First-principles data

binary-encounter-Bethe (BEB) theory on G0W0 levels//ωB97X-D3(BJ) gives gaseous AlMe(OSiMe3) (name: methyl(trimethylsiloxo)aluminium) (remark: not checked against measurements) a total electron-impact ionization cross section at 50 eV of 20.5 Å², a total electron-impact ionization cross section at 70 eV of 21.2 Å², a total electron-impact ionization cross section at 100 eV of 20.3 Å², a total electron-impact ionization cross section at 200 eV of 15.8 Å², a total electron-impact ionization cross section at 500 eV of 9.07 Å² and a total electron-impact ionization cross section at 1000 eV of 5.45 Å².